Computed values

AuPd(100) (Pmma), 9.3 Å thin film by MS1 (remark: doubtful: it includes the strain energy of another functional's geometry) => surface formation energy 1.2 J/m2
CoGe2Zr3(001) (Pnma), 5.2 Å thin film by HSE12 => DOS within ~0.2 eV of EF 0.435 states/eV per atom
BGe2Si7Sn2 (P1), middle dopant pair by r2SCAN (remark: doubtful: the reference from which the result counts may be unsound) => pair interaction energy E_int (negative values indicate attraction) 0.226 eV
CsHg2TlSe4 (I222) by LAK => median ħω of optical transitions 4.312 eV